Computed values

| formula | space group | functional | mean interatomic distance between sulfur and its 3 nearest neighbouring atoms [Å] |
|---|---|---|---|
| ScSb₃Se₄S₂ | Pm | HSE06+D3 | 2.678 |